Relaxed structures from a DFT study of W on Hf's site near the interface of amorphous HfO2 on amorphous SiO2

They can include metastable forms and reference structures, such as a clean host or a free molecule. Learned potentials proposed many of the starting structures, and made any amorphous part.

A periodic cell (Hf79O300Si70W, charge -3, net moment 1 μB), relaxed in HSE06:
450
Lattice="11 11 0 -11 11 0 0 0 24.3671" pbc="T T T"
Hf -2.941 7.409 0.139
W 3.809 10.818 0.131
Si 8.172 13.426 0.105
O -3.892 14.878 0.058
Si -3.032 13.454 0.157
Hf -7.766 10.777 0.276
O 0.775 19.662 0.401
O 0.723 8.961 0.548
O 1.242 14.321 0.458
O 1.209 3.342 0.638
O 7.272 12.217 0.679
Hf -6.691 7.634 0.893
O -3.994 12.34 0.906
O -1.677 13.853 0.965
Hf -0.366 15.697 1.043
O -1.593 2.882 1.095
O -2.113 16.925 1.083
Hf -0.363 4.729 1.225
Hf 4.396 7.524 1.233
O -4.786 8.002 1.216
Hf -0.26 21.244 1.186
O -9.517 11.284 1.313
O -2.094 19.834 1.302
O -2.265 5.816 1.435
O 6.373 6.82 1.454
O -2.077 8.655 1.507
O 5.134 9.597 1.452
Hf 7.22 10.32 1.492
Hf 0.079 10.619 1.529
Hf -3.612 10.132 1.559
O 2.093 11.158 1.569
O 4.346 12.151 1.651
O -7.639 9.296 1.845
O -1.907 11.205 1.946
O -7.083 11.856 1.905
O 9.196 11.232 2.027
Hf 2.419 13.21 1.95
Hf -8.778 13.142 2.126
O 0.653 16.937 2.237
O 0.607 5.968 2.45
O 3.047 8.764 2.532
O -6.817 14.258 2.474
O 4.103 14.522 2.535
Hf -3.479 16.212 2.46
O 3.395 17.762 2.461
O 3.394 6.422 2.568
Hf -5.306 12.934 2.688
O 0.215 12.417 2.791
O -3.672 14.141 2.81
Hf 3.811 10.547 2.926
O -5.176 10.803 2.877
O 7.455 14.026 2.922
O 0.107 20.052 2.874
O 0.194 9.134 3.048
Hf -1.732 13.051 3.042
Hf 5.643 13.193 2.978
O -1.294 15.26 2.999
O 0.304 1.765 3.098
Hf -1.678 1.935 3.129
Hf -3.092 5.005 3.136
O 6.062 11.22 3.062
O 7.448 9.212 3.243
Hf 1.562 18.616 3.225
O -1.171 4.204 3.291
O 1.48 14.53 3.293
Hf -1.78 19.271 3.345
O -3.369 9.31 3.44
O 1.836 3.688 3.471
Hf 1.676 7.664 3.451
Hf -1.623 8.321 3.487
Hf -7.354 10.454 3.501
O -5.045 5.468 3.555
O -5.166 16.264 3.634
Hf 3.809 4.852 3.716
Hf 3.936 16.194 3.703
O 2.811 12.244 3.829
O -2.887 17.546 3.887
O -8.423 12.057 3.991
O -2.779 6.725 4.208
Hf 0.249 15.974 4.224
O -2.794 11.738 4.342
O 8.291 11.61 4.37
O -0.22 18.094 4.366
Hf 0.377 5.036 4.45
O -8.312 8.799 4.457
O -0.194 7.081 4.577
O 2.094 17.034 4.578
O -5.511 12.628 4.674
O 2.166 5.977 4.783
O 4.563 9.99 4.776
Hf 6.601 10.146 4.821
Hf -4.394 10.305 4.848
O 5.48 12.949 4.883
Hf 1.251 13.054 4.874
O -0.954 13.49 5.006
Hf 1.139 2.025 5.067
O -1.002 2.399 5.249
O 2.176 8.66 5.154
O -6.401 10.242 5.219
O 3.785 14.963 5.318
O -1.8 19.985 5.255
O -3.384 4.49 5.389
O 6.17 8.216 5.423
O -4.875 8.32 5.407
O -1.557 9.095 5.408
Hf -4.442 17.195 5.371
Hf -4.427 6.371 5.512
O 0.338 11.27 5.488
O -7.093 14.831 5.479
O 4.506 17.386 5.495
O 4.51 6.292 5.619
O -10.72 11.214 5.711
O 1.191 14.936 5.746
O 1.278 3.872 5.906
O -3.606 15.415 5.855
O -0.935 16.326 5.927
Hf -1.686 11.342 6.006
Hf -6.892 8.412 6.139
Hf 4.16 8.385 6.114
Hf 9.183 11.402 6.108
O -0.832 5.313 6.177
Hf -1.151 18.327 6.254
Hf -1.129 7.335 6.415
Hf -6.496 13.12 6.359
Hf 4.379 13.35 6.476
Hf -1.975 14.644 6.519
Hf -2.01 3.675 6.552
Hf 1.142 9.826 6.631
O 2.389 12.738 6.633
Hf 2.63 16.164 6.583
Hf 2.816 5.191 6.685
O -3.618 10.654 6.669
O 7.3 10.691 6.668
O -8.525 12.614 6.683
O -3.024 6.793 7.027
O -2.991 17.804 6.976
O -2.481 12.789 7.14
O 0.463 19.117 7.129
O 3.017 9.825 7.184
O 8.343 12.878 7.166
O 0.521 7.997 7.33
Hf 0.845 21.149 7.265
O -8.215 9.732 7.392
O 4.924 11.607 7.446
O 3.09 18.043 7.39
O 3.216 7.038 7.568
O -1.041 10.259 7.639
O -6.04 11.498 7.558
O -5.023 13.76 7.655
O 5.913 13.952 7.712
O 9.821 10.342 7.771
O -5.926 8.715 7.909
O 5.133 8.746 7.887
O 3.424 14.797 7.941
O 3.463 3.685 8.043
O 0.072 14.038 8.041
O 1.147 16.602 7.985
O 0.022 3.017 8.095
O 1.306 5.479 8.115
O -5.248 5.807 8.223
Hf -4.102 11.9 8.23
Hf 6.757 12.015 8.207
O 5.667 5.71 8.358
O 1.175 11.061 8.351
O -2.117 15.292 8.429
Hf 1.861 2.291 8.541
O -2.233 4.245 8.5
Hf 1.67 12.981 8.604
O -10.087 11.485 8.755
Hf -3.254 17.011 8.846
Hf 1.683 18.468 8.793
Hf -3.276 6.016 8.929
Hf 4.02 10.402 8.874
Hf 1.758 7.343 9.001
Hf -6.944 10.362 8.971
Hf -0.209 4.637 9.236
O -1.274 6.532 9.187
Hf -5.788 14.868 9.229
Hf -0.168 15.646 9.211
Hf 4.861 7.402 9.315
Hf 5.06 15.063 9.285
O -1.271 17.516 9.268
Hf -6.078 7.404 9.402
Hf -0.589 10.598 9.501
O -7.627 12.296 9.542
O 3.404 12.34 9.495
O 3.184 8.677 9.613
O -4.854 10.403 9.576
O 6.097 10.483 9.553
O -2.513 12.052 9.649
O 8.435 12.136 9.643
O 0.423 19.963 9.591
O -7.799 8.525 9.69
Hf 10.096 10.839 9.748
O 6.933 7.58 9.791
O 0.489 8.844 9.827
O -4.038 7.596 9.859
O 3.752 16.854 9.978
O 3.383 6.153 10.07
O -5.002 13.129 10.148
O 5.969 13.217 10.118
O -4.01 15.512 10.143
O -4.128 4.633 10.233
O 1.384 3.524 10.338
O 1.442 14.653 10.29
O 0.308 12.178 10.382
O 1.05 17.32 10.483
O 0.854 6.152 10.575
O -1.88 9.3 10.611
O 9.055 9.292 10.635
Hf -2.972 13.808 10.593
Hf 7.961 13.917 10.583
O -1.175 3.716 10.906
Hf -0.675 7.595 10.937
Hf 7.039 9.357 10.928
O -1.135 14.649 10.875
Hf -0.617 18.684 10.872
Hf -3.863 9.38 10.973
O -6.979 14.733 10.963
O 4.006 14.689 11.082
O -0.194 0.913 11.203
O -5.842 8.39 11.335
O 5.125 8.367 11.274
O -7.057 10.645 11.308
O 3.923 10.642 11.305
Hf -6.788 12.729 11.427
Hf 4.274 12.697 11.394
Hf 2.579 16.103 11.45
Hf 2.519 5.074 11.478
Hf 0.352 13.604 11.754
Hf 0.247 2.642 11.912
O -2 17.642 11.941
O -2.103 6.596 11.967
Si 4.187 9.333 12.193
Si -6.787 9.358 12.239
O -3.696 10.866 12.221
O 7.297 10.857 12.165
O 2.409 12.887 12.306
O -8.614 12.949 12.404
O 7.905 13.387 12.446
O -3.092 13.376 12.473
O 0.316 7.835 12.61
O 0.339 18.946 12.569
O 0.925 4.397 13.014
O 3.449 5.88 13.036
O -3.739 8.237 13.012
O 7.251 8.204 12.981
O -8.055 8.735 13.027
O 2.929 8.669 12.971
O -5.554 12.611 12.953
O 5.467 12.591 12.955
O 0.986 15.274 12.958
Si -4.003 12.181 13.087
Si 7.019 12.165 13.056
O 3.418 16.912 13.08
Si -2.605 18.073 13.339
Si -2.646 7.06 13.382
O 5.191 9.728 13.438
O -5.806 9.783 13.49
O 0.264 12.713 13.552
O 0.319 1.977 13.82
Si 1.824 12.38 13.75
O -9.199 10.831 13.918
Si -9.185 12.418 13.861
O 2.037 10.829 13.953
Si 6.159 8.663 14.147
Si 0.048 18.613 14.102
O -3.349 5.882 14.224
Si 0.034 7.613 14.162
Si -4.845 8.689 14.162
O -1.391 15.14 14.249
O -3.292 16.881 14.181
O -1.569 7.802 14.348
Si 2.325 9.319 14.34
O -1.548 18.814 14.328
Si 4.308 6.044 14.37
O -5.662 7.331 14.389
O 5.355 7.301 14.429
Si -8.742 9.376 14.359
Si 0.198 15.55 14.383
Si 4.307 17.062 14.403
O -1.395 4.211 14.474
Si 0.209 4.599 14.485
O -3.556 11.905 14.621
O 7.468 11.879 14.588
O -5.931 15.625 14.602
O 5.047 15.631 14.639
O 0.403 17.127 14.59
O 0.395 6.173 14.762
O 0.972 8.675 14.927
O 2.657 13.174 14.866
O -8.18 12.969 14.977
O 0.988 19.596 14.959
Si -2.602 15.769 15.136
Si -2.669 4.842 15.265
O -3.963 9.367 15.335
O 7.052 9.362 15.306
O 3.417 9.273 15.526
O -7.683 9.45 15.576
O 3.432 6.28 15.727
Si 7.715 10.811 15.748
O -3.82 3.825 15.819
O 0.785 3.897 15.818
Si -3.382 10.839 15.792
O -3.783 14.838 15.763
O 0.653 14.855 15.768
O 3.549 17.347 15.827
Si -5.395 14.942 15.968
Si 5.554 14.869 15.98
O 9.29 10.86 16.186
O 4.87 13.408 16.199
Si 3.311 12.981 16.327
O -6.007 13.476 16.267
O -1.86 10.863 16.368
Si -7.523 12.965 16.443
O -1.849 16.436 16.397
O -2.078 5.687 16.512
O 0.407 1.414 16.782
O 3.005 11.491 16.827
O 0.231 12.44 16.838
Si 3.375 9.942 16.992
Si 0.974 2.93 17.082
Si -7.613 9.936 17.103
O 6.966 11.235 17.107
O -4.293 11.262 17.054
O -7.673 11.533 17.147
Si 0.837 13.945 17.084
Si 4.114 6.192 17.195
O -5.963 15.846 17.208
Si 4.358 17.199 17.231
O 2.438 13.902 17.339
O 4.998 15.705 17.267
O 2.566 2.926 17.37
O -5.322 7.128 17.363
Si 10.106 11.622 17.368
O 5.151 7.391 17.513
Si -1.033 11.669 17.512
O -6.195 9.562 17.727
O 4.793 9.966 17.673
O 2.39 9.062 17.908
Si -2.156 16.745 17.941
O -8.655 9.137 18.037
O -3.547 17.486 18.045
O -1.757 1.764 18.149
Si -2.021 5.736 18.115
Si -4.845 10.273 18.182
Si 6.211 10.369 18.224
O -1.914 12.845 18.223
O 2.955 6.425 18.3
O 0.238 3.432 18.431
O 0.109 14.491 18.433
O 3.356 17.635 18.407
O -3.861 9.024 18.467
O 10.516 10.568 18.524
O -0.979 17.675 18.489
O -0.675 6.445 18.634
Si 6.356 7.486 18.593
O 6.971 8.979 18.559
O -2.237 4.246 18.659
Si -4.437 7.522 18.657
O -0.591 10.681 18.717
O -3.201 6.555 18.774
O -2.319 15.382 18.779
Si -1.236 3.049 18.986
Si 2.592 7.869 18.991
Si -1.357 14.131 19.048
Si 2.62 18.919 19.083
O -5.075 11.106 19.524
O 6.046 11.235 19.553
O 1.224 18.385 19.582
O 1.238 7.721 19.788
Si -0.336 18.242 19.842
O -5.22 7.325 20.042
Si -0.268 7.255 19.973
Si 10.025 10.268 20.044
O 5.911 7.048 20.082
O 3.703 8.336 20.056
O -1.125 8.608 20.228
Si -1.09 10.219 20.2
O -0.954 19.677 20.241
O -7.509 8.47 20.346
O 8.539 10.801 20.301
O -2.596 10.738 20.462
O -1.235 2.864 20.593
Si -4.016 11.454 20.68
Si 7.13 11.469 20.719
O -3.841 13.045 20.698
O -1.38 13.854 20.653
O 7.307 13.061 20.831
Si 4.709 7.558 21.064
Si -6.342 7.658 21.141
O -10.971 11.022 21.072
O -0.591 17.201 21.05
O -0.371 6.282 21.257
O -0.135 10.859 21.337
Si -2.529 2.889 21.57
Si -2.726 13.821 21.567
O 3.903 6.287 21.672
O 3.965 17.319 21.704
O -3.121 4.356 21.874
O -3.295 15.282 21.881
O 5.267 8.599 22.139
O 6.604 10.874 22.085
O -4.681 10.997 22.058
O -5.595 8.538 22.289
O 1.159 12.928 22.406
O 1.017 18.628 22.413
O 0.996 1.938 22.647
Si -10.545 11.397 22.58
O 5.3 15.274 22.608
Si -0.336 17.673 22.589
Si 0.617 11.401 22.67
O 2.712 15.131 22.734
Si -0.173 6.752 22.805
O 1.223 7.63 22.791
O -5.847 15.281 22.762
O 2.586 4.181 22.863
Si 3.847 5.245 22.924
O -9.248 10.349 22.926
O 1.898 10.34 22.912
Si 3.969 16.166 22.857
O -2.183 2.19 22.989
Si 5.668 9.94 23.038
O -2.585 13.062 23.001
Si -4.199 4.659 23.057
Si -4.902 9.783 23.067
Si -4.325 15.719 23.051
O -1.564 18.562 23.088
O -1.46 7.589 23.242
O -4.177 17.283 23.196
Si 2.039 13.832 23.439
Si 1.609 19.709 23.418
O -4.106 6.189 23.462
Si 1.96 2.871 23.588
O -0.095 16.441 23.59
Si 1.726 8.867 23.703
O 10.402 10.984 23.696
O -0.091 5.492 23.82
O -7.826 8.618 23.797
O -3.527 9.406 23.843
O 6.917 9.267 24.038
O -0.209 11.369 24.029
O 3.078 12.808 24.135
O 3.283 8.793 24.217
O -7.95 12.837 24.193
O 3.903 6.101 24.277
O -5.837 10.322 24.267
O 7.178 14.713 24.331
O 4.023 16.933 24.268
Hf -3.061 18.454 24.345

A periodic cell (Hf79O300Si70W, charge -4), relaxed in HSE06:
450
Lattice="11 11 0 -11 11 0 0 0 24.3671" pbc="T T T"
O -3.887 14.873 0.043
Hf -2.942 7.409 0.139
Si -3.03 13.449 0.149
Si 8.184 13.472 0.126
W 3.979 10.822 0.17
Hf -7.777 10.769 0.277
O 1.265 14.3 0.447
O 0.799 19.645 0.397
O 0.722 8.992 0.54
O 1.225 3.346 0.633
O 7.294 12.303 0.768
Hf -6.691 7.626 0.889
O -3.994 12.338 0.9
O -1.674 13.843 0.956
Hf -0.343 15.67 1.044
O -1.567 2.918 1.101
O -2.085 16.903 1.093
Hf -0.351 4.732 1.233
Hf 4.367 7.532 1.209
O -4.791 7.986 1.205
Hf -0.278 21.218 1.165
O -9.529 11.284 1.303
O -2.054 19.814 1.288
O 6.385 6.754 1.427
Hf 7.147 10.342 1.449
O -2.26 5.835 1.454
O -2.087 8.656 1.504
O 5.19 9.468 1.541
Hf 0.121 10.646 1.518
Hf -3.598 10.143 1.555
O 2.116 11.199 1.583
O 4.364 12.193 1.716
O -7.645 9.29 1.845
O -1.898 11.205 1.936
O -7.089 11.852 1.903
Hf 2.487 13.222 1.925
O 9.214 11.233 2.014
Hf -8.781 13.137 2.121
O 0.67 16.933 2.231
Hf -3.517 16.229 2.423
O 0.622 5.978 2.451
O 3.012 8.783 2.521
O -6.823 14.257 2.469
O 3.405 17.76 2.465
O 3.395 6.434 2.578
O 4.156 14.551 2.554
Hf -5.308 12.937 2.683
O 0.196 12.41 2.849
O -3.683 14.15 2.794
Hf 3.819 10.547 2.931
O -5.177 10.807 2.876
O 0.117 20.053 2.869
O 0.194 9.146 3.044
Hf -1.734 13.049 3.041
Hf 5.681 13.201 2.989
O 7.489 14.058 2.954
O -1.243 15.216 3.001
O 0.309 1.779 3.099
Hf -1.678 1.926 3.11
O 6.054 11.215 3.073
Hf -3.069 5.029 3.162
O 7.46 9.217 3.209
Hf 1.564 18.618 3.216
O -1.154 4.221 3.304
O 1.511 14.531 3.281
Hf -1.784 19.265 3.316
Hf 1.676 7.676 3.448
O -3.375 9.307 3.434
O 1.84 3.692 3.473
Hf -1.616 8.338 3.477
Hf -7.353 10.453 3.498
O -5.021 5.499 3.582
O -5.179 16.258 3.643
Hf 3.799 4.853 3.711
Hf 3.956 16.207 3.716
O 2.822 12.242 3.847
O -2.892 17.536 3.87
O -8.423 12.055 3.992
Hf 0.266 15.972 4.21
O -2.752 6.742 4.254
O -2.808 11.734 4.337
O 8.292 11.611 4.359
O -0.215 18.093 4.353
Hf 0.384 5.048 4.454
O -8.308 8.798 4.458
O -0.187 7.093 4.57
O 2.104 17.039 4.584
O -5.515 12.635 4.671
O 2.173 5.981 4.792
O 4.58 9.979 4.791
Hf 6.619 10.122 4.801
Hf -4.392 10.305 4.844
Hf 1.249 13.041 4.84
O 5.499 12.961 4.896
O -0.979 13.457 5.035
Hf 1.136 2.03 5.06
O 2.18 8.661 5.163
O -6.4 10.245 5.219
O -1.812 19.981 5.239
O -1.003 2.393 5.251
O 3.796 14.976 5.334
O -3.378 4.503 5.421
O 6.182 8.202 5.422
O -4.873 8.326 5.417
O -1.555 9.116 5.399
Hf -4.441 17.186 5.362
Hf -4.424 6.378 5.534
O 0.343 11.265 5.492
O -7.095 14.835 5.483
O 4.511 17.397 5.507
O 4.513 6.294 5.636
O -10.722 11.214 5.703
O 1.19 14.926 5.735
O 1.276 3.873 5.911
O -3.61 15.412 5.87
O -0.933 16.323 5.911
Hf -1.683 11.364 5.998
Hf -6.895 8.413 6.135
Hf 4.167 8.387 6.113
Hf 9.178 11.41 6.097
O -0.827 5.325 6.18
Hf -1.153 18.327 6.229
Hf -1.141 7.348 6.392
Hf -6.5 13.12 6.353
Hf 4.376 13.346 6.466
Hf -1.971 14.646 6.518
Hf -1.994 3.676 6.558
Hf 1.139 9.824 6.631
O 2.387 12.735 6.629
Hf 2.618 16.159 6.581
Hf 2.818 5.197 6.686
O -3.62 10.662 6.667
O 7.298 10.693 6.659
O -8.529 12.615 6.682
O -3.02 6.812 7.048
O -2.982 17.801 6.976
O 0.451 19.12 7.125
O 3.014 9.819 7.193
O -2.493 12.797 7.152
O 8.338 12.882 7.164
O 0.503 7.996 7.332
Hf 0.837 21.152 7.256
O -8.224 9.73 7.396
O 3.082 18.042 7.389
O 4.918 11.605 7.451
O 3.213 7.04 7.578
O -1.049 10.274 7.637
O -6.047 11.498 7.559
O -5.033 13.759 7.658
O 5.902 13.948 7.717
O 9.816 10.348 7.765
O -5.933 8.715 7.913
O 5.133 8.746 7.893
O 3.456 3.688 8.048
O 0.07 14.038 8.05
O 3.406 14.788 7.951
O 1.134 16.604 7.987
O 0.014 3.023 8.098
O 1.302 5.481 8.124
O -5.25 5.806 8.223
Hf -4.105 11.898 8.224
Hf 6.754 12.008 8.195
O 5.661 5.71 8.365
O 1.174 11.065 8.354
O -2.114 15.295 8.432
Hf 1.855 2.295 8.533
O -2.235 4.245 8.506
Hf 1.68 12.986 8.581
O -10.094 11.488 8.748
Hf -3.257 17.009 8.84
Hf 1.675 18.472 8.786
Hf -3.277 6.014 8.936
Hf 4.013 10.402 8.876
Hf 1.752 7.346 9.001
Hf -6.951 10.361 8.968
Hf -0.212 4.642 9.246
O -1.283 6.523 9.224
Hf -5.793 14.868 9.229
Hf -0.173 15.646 9.219
Hf 4.857 7.401 9.317
Hf 5.053 15.059 9.282
O -1.279 17.511 9.29
Hf -6.083 7.403 9.403
Hf -0.594 10.601 9.498
O -7.639 12.296 9.541
O 3.397 12.336 9.503
O 3.181 8.676 9.622
O -4.86 10.401 9.577
O 6.096 10.482 9.555
O 8.43 12.133 9.64
O 0.415 19.965 9.591
O -7.805 8.522 9.693
Hf 10.093 10.838 9.742
O -2.524 12.048 9.654
O 6.931 7.578 9.794
O 0.483 8.844 9.829
O -4.045 7.592 9.87
O 3.751 16.851 9.979
O 3.381 6.153 10.076
O 5.963 13.216 10.124
O -4.012 15.508 10.141
O -4.135 4.63 10.236
O -5.013 13.128 10.155
O 1.378 3.527 10.342
O 1.438 14.656 10.297
O 0.294 12.17 10.396
O 1.05 17.327 10.486
O 0.855 6.159 10.587
O -1.887 9.301 10.615
O 9.051 9.293 10.636
Hf -2.978 13.805 10.594
Hf 7.954 13.913 10.578
O -1.182 3.715 10.912
Hf -0.678 7.601 10.948
Hf 7.035 9.356 10.925
O -1.141 14.644 10.882
Hf -0.621 18.686 10.875
Hf -3.869 9.382 10.971
O -6.986 14.734 10.966
O 4.001 14.688 11.084
O -0.198 0.913 11.199
O -5.848 8.39 11.339
O 5.123 8.366 11.282
O -7.066 10.645 11.307
O 3.921 10.641 11.313
Hf -6.796 12.73 11.422
Hf 4.271 12.697 11.394
Hf 2.574 16.103 11.447
Hf 2.515 5.076 11.48
Hf 0.351 13.599 11.752
Hf 0.24 2.641 11.91
O -2.096 6.599 11.993
O -2 17.643 11.953
Si 4.185 9.333 12.199
Si -6.796 9.359 12.238
O -3.71 10.865 12.227
O 7.291 10.852 12.171
O 2.407 12.884 12.311
O -8.623 12.947 12.405
O 7.901 13.382 12.443
O -3.108 13.377 12.476
O 0.312 7.857 12.622
O 0.332 18.949 12.576
O 0.921 4.397 13.016
O 3.443 5.882 13.043
O -3.742 8.241 13.021
O 7.247 8.203 12.989
O -8.066 8.736 13.024
O 2.929 8.669 12.981
O -5.571 12.611 12.955
O 5.463 12.591 12.959
O 0.982 15.275 12.96
Si -4.021 12.183 13.086
Si 7.014 12.163 13.056
O 3.413 16.91 13.082
Si -2.61 18.074 13.347
Si -2.646 7.071 13.402
O 5.187 9.729 13.446
O -5.819 9.784 13.491
O 0.261 12.716 13.557
O 0.311 1.981 13.821
Si 1.82 12.379 13.754
O -9.221 10.829 13.913
Si -9.196 12.416 13.86
O 2.029 10.828 13.961
Si 0.04 18.611 14.107
O -3.349 5.896 14.249
Si 0.031 7.622 14.172
Si -4.855 8.692 14.163
Si 6.155 8.664 14.153
O -3.297 16.88 14.188
Si 2.325 9.32 14.35
O -1.397 15.136 14.253
O -1.555 18.816 14.338
Si 4.303 6.047 14.377
O -5.67 7.332 14.388
O 5.351 7.302 14.436
O -1.571 7.819 14.366
Si -8.756 9.376 14.354
Si 0.192 15.547 14.382
Si 4.304 17.06 14.401
O -1.4 4.211 14.475
Si 0.203 4.601 14.484
O -3.581 11.912 14.624
O 7.462 11.882 14.59
O -5.936 15.627 14.607
O 5.049 15.63 14.639
O 0.393 17.124 14.592
O 0.385 6.176 14.759
O 0.976 8.673 14.944
O 2.656 13.17 14.869
O -8.186 12.958 14.977
O 0.983 19.591 14.965
Si -2.607 15.768 15.14
Si -2.667 4.843 15.276
O -3.979 9.373 15.338
O 7.048 9.365 15.311
O 3.419 9.276 15.534
O -7.696 9.459 15.568
O 3.427 6.281 15.735
O -3.82 3.826 15.824
O 0.781 3.904 15.819
Si -3.395 10.844 15.791
Si 7.711 10.815 15.751
O -3.789 14.839 15.768
O 0.652 14.854 15.767
O 3.547 17.343 15.827
Si -5.401 14.944 15.973
Si 5.553 14.866 15.98
O 9.288 10.864 16.183
O 4.869 13.406 16.199
O -1.867 10.872 16.346
Si 3.31 12.979 16.329
O -6.014 13.475 16.266
Si -7.529 12.963 16.442
O -1.851 16.433 16.399
O -2.063 5.675 16.524
O 0.405 1.421 16.774
O 3.003 11.491 16.835
O 0.231 12.438 16.833
Si 3.377 9.942 17.003
Si 0.97 2.935 17.082
Si -7.622 9.936 17.097
O 6.966 11.238 17.113
O -4.294 11.266 17.064
Si 0.835 13.943 17.081
Si 4.109 6.194 17.203
O -7.678 11.532 17.152
O -5.97 15.845 17.213
Si 4.359 17.195 17.228
O 2.436 13.902 17.339
O 4.995 15.699 17.268
O 2.563 2.929 17.366
O -5.317 7.119 17.355
Si 10.108 11.625 17.364
O 5.148 7.392 17.518
Si -1.042 11.671 17.497
O -6.199 9.553 17.701
O 4.796 9.972 17.679
O 2.394 9.061 17.919
Si -2.162 16.744 17.943
O -8.657 9.134 18.034
O -3.555 17.482 18.039
O -1.752 1.767 18.147
Si -2.011 5.738 18.128
Si -4.86 10.272 18.18
Si 6.216 10.369 18.233
O -1.919 12.851 18.204
O 2.952 6.426 18.308
O 0.24 3.43 18.436
O 0.105 14.49 18.428
O 3.361 17.634 18.404
O -3.875 9.024 18.463
O 10.535 10.566 18.508
O -0.987 17.677 18.49
O -0.67 6.458 18.643
Si 6.354 7.485 18.598
O 6.976 8.977 18.552
O -2.228 4.25 18.679
Si -4.44 7.518 18.653
O -0.618 10.67 18.695
O -3.198 6.559 18.77
O -2.323 15.38 18.778
Si -1.233 3.046 18.997
Si 2.599 7.872 19.008
Si -1.362 14.128 19.042
Si 2.621 18.915 19.08
O -5.125 11.104 19.518
O 6.055 11.228 19.565
O 1.227 18.369 19.568
O 1.245 7.725 19.805
Si -0.332 18.235 19.842
O -5.227 7.317 20.033
Si -0.264 7.266 19.988
Si 10.043 10.266 20.03
O 5.918 7.052 20.087
O 3.717 8.338 20.061
O -1.117 8.62 20.239
Si -1.129 10.232 20.183
O -0.936 19.676 20.235
O -7.509 8.468 20.341
O 8.559 10.806 20.265
O -2.658 10.702 20.401
O -1.233 2.848 20.601
O -1.385 13.841 20.642
Si -4.051 11.449 20.665
Si 7.147 11.444 20.73
O -3.847 13.035 20.682
O 7.313 13.039 20.851
O -0.58 17.189 21.045
Si 4.722 7.57 21.084
Si -6.341 7.657 21.139
O -10.952 11.022 21.054
O -0.378 6.285 21.261
O -0.248 10.957 21.314
Si -2.528 2.879 21.581
Si -2.728 13.804 21.558
O 3.913 6.288 21.67
O 3.966 17.319 21.701
O -3.119 4.351 21.857
O -3.289 15.268 21.864
O 6.671 10.811 22.086
O -4.695 11.003 22.055
O 5.28 8.604 22.152
O -5.591 8.544 22.274
O 1.198 12.899 22.395
O 1.035 18.608 22.405
O 0.999 1.927 22.647
Si -10.536 11.385 22.57
Si 0.595 11.386 22.64
O 5.309 15.279 22.602
Si -0.318 17.651 22.588
O 2.714 15.129 22.715
O -5.836 15.272 22.735
O 2.593 4.164 22.84
Si -0.172 6.734 22.817
O 1.236 7.564 22.846
O 1.772 10.235 22.756
Si 3.854 5.234 22.913
O -9.241 10.336 22.915
Si 3.97 16.159 22.851
O -2.183 2.202 23.01
Si -4.191 4.678 23.041
O -2.592 13.047 22.991
Si -4.317 15.715 23.034
Si -4.907 9.787 23.067
Si 5.703 9.942 23.091
O -1.54 18.545 23.083
O -4.153 17.276 23.172
O -1.451 7.585 23.254
O -4.1 6.214 23.421
Si 2.074 13.808 23.425
Si 1.622 19.694 23.409
Si 1.967 2.865 23.582
O -0.079 16.419 23.586
Si 1.726 8.868 23.689
O 10.401 10.961 23.671
O -0.13 5.452 23.809
O -7.812 8.61 23.786
O -3.531 9.411 23.84
O 6.968 9.22 24.035
O -0.191 11.398 24.029
O 3.147 12.833 24.127
O 3.27 8.773 24.215
O -7.945 12.828 24.186
O 3.911 6.059 24.278
O -5.845 10.322 24.263
O 7.204 14.766 24.332
O 4.023 16.925 24.264
Hf -3.037 18.433 24.344
